Calculated properties

formula, symmetry, system, functional, remark, result
hydroxylated monoclinic ZrO2(-111) facet bearing 4.5 bridging OH groups per square nanometer, -, "reaction Ru(tmm)(CO)3 → Ru(tmm)(CO)2* + CO (Ru(tmm)(CO)3 = tricarbonyl(trimethylenemethane)ruthenium) at a full inhibitor layer of trimethoxy(propyl)silane (bound by Si(nPr)(OMe)3 + H* → SiC5H13O2* + CH4O; 2.3 per nm²), surface cell area 1.33 nm², p = 10 Pa", transition-state theory on ωB97M-V//r2SCAN+rVV10, "not checked against measurements; from a constrained structure, not a true saddle; the final products' energy is unknown; with estimated vibrations", "log10 of the net turnover frequency in s⁻¹ at 150 °C, neglecting competing reactions -60.7; log10 of the net turnover frequency in s⁻¹ at 250 °C, neglecting competing reactions -49.3; log10 of the net turnover frequency in s⁻¹ at 350 °C, neglecting competing reactions -41.5"
zincblende gallium phosphide, F-43m, "Mo(Ga) defect, defect density 1e20 cm-3, +1 charge state, 2 unpaired spins, electron-phonon scattering not included", HSE06 (partly with r2SCAN force constants) + T-matrix and Boltzmann transport, "the same calculation in r2SCAN missed its lab check on dopants that give free carriers; leaves out scattering by the defect's spin or reorientation; from a small supercell, whose images affect the defect strongly", LTC at 300 K with the defect modelled solely by its mass difference ΔM 88.1 W m⁻¹ K⁻¹